First-principles data

## triclinic RbCdIrI₃BrCl₂ in P1
HSE results
I–neighbour distance averaged over the 2 closest atoms: 2.800 Å

## orthorhombic Ga₂Al₃P₃Bi₂ in Imm2
PET-OMAD-S (machine-learned potential) results
bulk modulus: 60 GPa

## tetragonal intermetallic NbRuAl₂ in P4/mmm
rev-vdW-DF2 results
E_form: -0.46 eV atom⁻¹

## trigonal intermetallic Ta₅W in P-3m1
HSE results
calculated band gap: 0.00 eV

## MnP-type palladium monosilicide, -3.6% uniaxial deformation along [001], cell otherwise fixed
PET-OMat-S (machine-learned potential) results
lowest zone-center optical phonon frequency (negative if imaginary): 86.98 cm⁻¹

## rhombohedral ordered AlP₀.₂₅As₀.₇₅ in R3m, +1% biaxial strain parallel to (0001)
GGA-PBEsol results
calculated band gap: 1.29 eV

## R-niobium(V) oxide in C2/m, uniaxial strain ∥ [010]: +2%
HSE results
calculated band gap: 3.65 eV
experimental value: Nb2O5 (phase not stated): band gap 3.4 eV (n-type)

## orthorhombic K₂AgSb (potassium silver antimonide) in Cmcm, uniaxial strain ∥ [100]: -0.75%
B3PW91 results
calculated minimum vertical band gap: 2.389 eV
E(ε) − E(0): 0.237 meV per atom
uniaxial normal stress (compression negative): -0.270 GPa